Calculated properties

## CeAgF₅ (cerium silver fluoride) [C2/c]
r2SCAN meta-GGA results
mean Ag Bader volume: 20.5 Å³
mean Ce Bader volume: 16.2 Å³
mean F Bader volume: 17.5 Å³

## Rh3PdGe2 [Pmc21]
r2SCAN meta-GGA results
enthalpy of formation: -0.48 eV/atom

## Bi(TeO3)I [P21/c]
HSE06 hybrid DFT results
computed bandgap: 3.30 eV

## LiAsF₆·H₂O [Imma]
r2SCAN shifted to the HSE06 gap results
static index of refraction (electronic only): 1.40
high-frequency dielectric constant ε_∞: 1.97
refractive index n (λ = 589 nm): 1.41
birefringence in the long-wavelength limit: 0.016
optical anisotropy Δn (589 nm): 0.015
ν_d: 98

## Sc3Ni11Si4 [P63/mmc]
r2SCAN meta-GGA results
width of the hyperbolic region: 0.00 eV
mean interband ε″ (800–2500 nm): 55

## MgHfZnIn intermetallic [Pmmm]
r2SCAN meta-GGA results
absorptive part of the interband relative permittivity at 3 eV: 15
absorptive part of the interband relative permittivity at 5 eV: 11

## YRuZn₄ intermetallic [F4̄3m]
r2SCAN meta-GGA results
relative change in magnetic moment per unit volumetric strain, (dM/M)/(dV/V): 16.2
B: 121 GPa

## Sc₃GaN (scandium gallium nitride) [Cmcm]
r2SCAN meta-GGA results
C44: 92.1 GPa
C55: 82.5 GPa
C66: 78.2 GPa

## cubic FeVSb
r2SCAN meta-GGA results
ħω_p (intraband, unscreened): 1.58 eV
energy of the lowest plasmon mode: 18.03 eV
α_s (opaque sample): 52 %
daylight transmission at 10 nm thickness: 24 %
mean interband ε″ (800–2500 nm): 26

## K₃InI₄ (potassium indium iodide) [Cmmm]
r2SCAN+rVV10 results
effective mass of electrons: 0.58 m_e

## Ti₂CrPt intermetallic [P4/mmm]
r2SCAN meta-GGA results
ħω_p (intraband, unscreened): 4.74 eV
minimum unscreened plasma energy over polarizations: 3.17 eV
energy of the lowest plasmon mode: 11.23 eV
α_s (opaque sample): 41 %
daylight transmission at 10 nm thickness: 20 %
width of the hyperbolic region: 0.00 eV

## MgNpBr₆ (magnesium neptunium bromide) [C2/m]
r2SCAN+rVV10 results
E_above_hull: 20 meV/atom
cohesive energy: 3.57 eV/atom
volumetric mass density: 4.92 g cm⁻³
DFT+SOC formation energy: -1.615 eV/atom